Formula, Symmetry, Functional, Remark, Result
rubidium thallium zinc bromide RbTlZn2Br6, #15, r2SCAN+rVV10, -, principal EFG component V_zz at the Rb site 1.65 ×10²¹ V/m²; asymmetry parameter η of the Rb EFG tensor 0.94; unsigned quadrupole coupling constant (QCC) of Rb 5.32 MHz; highest-frequency Rb NQR line 3.03 MHz; principal EFG component V_zz at the Tl site 13.7 ×10²¹ V/m²; asymmetry parameter η of the Tl EFG tensor 0.06
lithium thallium lanthanum oxide Li2TlLaO4, #121, DFT-r2SCAN, -, formation enthalpy -2.13 eV/atom
platinum gallium silicide Pt3GaSi2, #11, DFT-r2SCAN, -, elastic constant C46 -9.1 GPa
cesium bismuth tin sulfide CsBiSnS3, #11, r2SCAN+rVV10, -, Sn–S nearest-neighbor distance 2.52 Å; Bi–S nearest-neighbor distance 2.74 Å; Cs–S nearest-neighbor distance 3.50 Å
TiNiRuRh intermetallic, #47, DFT-r2SCAN, -, mean atoms-in-molecules (AIM) basin volume for Ti 8.8 Å3; mean atoms-in-molecules (AIM) basin volume for Ni 11.8 Å3; mean atoms-in-molecules (AIM) basin volume for Ru 15.9 Å3; mean atoms-in-molecules (AIM) basin volume for Rh 16.1 Å3
Ba3O2(AsO4), Cmc21, DFT-r2SCAN, -, energy above the ground-state hull 103 meV/atom; cohesive energy E_c 5.01 eV/atom; crystal density 4.89 g/cc
fassinaite (Pb2(CO3)(S2O3)), -, r2SCAN shifted to the HSE06 gap, -, index of refraction along a at a wavelength of 589 nm 2.05; b-axis refractive index at 589 nm 2.19; refractive index for 589 nm light polarised parallel to the c-axis 2.17
Ti5Zn2Al, I4/mmm, DFT-r2SCAN, "metallic, and in good metals electrons carry most of the heat", Pugh's ductility index (B/G) 1.72; longitudinal sound velocity 6.27 km/s; shear wave velocity 3.59 km/s; average sound speed v_avg 3.99 km/s; Debye temperature 471 K; amorphous limit of the lattice thermal conductivity 1.2 W m⁻¹ K⁻¹
BaAg(SO4)2, P-1, DFT-r2SCAN, -, S–O nearest-neighbor distance 1.46 Å; Ag–O nearest-neighbor distance 2.19 Å; Ba–O nearest-neighbor distance 2.88 Å
magnesium nickel niobium oxide Mg30NiNbO32, #123, r2SCAN+U, -, electron effective mass along [001] 38 m₀
YRh2 intermetallic, #194, DFT-r2SCAN, -, free-carrier plasma energy without interband screening 2.17 eV; smallest principal Drude plasma energy ħω_p 2.04 eV; lowest plasmon energy 9.70 eV; localized surface plasmon resonance quality factor −ε_1/ε_2 at 633 nm 0.09; α_s (opaque sample) 36 %; daylight transmittance of a 10 nm film 16 %
Sc8PSe3S4, R-3m, DFT-r2SCAN, -, occupation n_3d per Sc atom 2.0; occupied Sc 3d band centre relative to E_F -3.44 eV; occupation n_3p per P atom 4.1; occupied P 3p band centre relative to E_F -3.72 eV; occupation n_4p per Se atom 4.8; occupied Se 4p band centre relative to E_F -4.92 eV
MgCrO3, P-1, r2SCAN+U, -, hole effective mass at 18° from the normal to the ac plane 2.0 m₀; hole effective mass at 22° from the normal to the bc plane 3.6 m₀; m* of holes at 13° from the c-axis 8.3 m₀
ZrCrAl5 intermetallic, #123, DFT-r2SCAN, -, elastic constant C11 190 GPa; elastic constant C12 21.9 GPa; elastic constant C13 73.9 GPa; elastic constant C33 173 GPa; elastic constant C44 83.9 GPa; elastic constant C66 49.8 GPa
Cs6RaBr8, R-3, r2SCAN+rVV10, -, hole eff. mass (ab plane) 9.3 m₀
Pa2NiC2, I4/mmm, DFT-r2SCAN, -, "absorption cross section per particle volume (C_abs/V) for a small sphere immersed in water, 400 to 700 nm 11 μm²/μm³; absorption cross section per particle volume (C_abs/V) for a small sphere immersed in water, 700 to 1350 nm 6.4 μm²/μm³"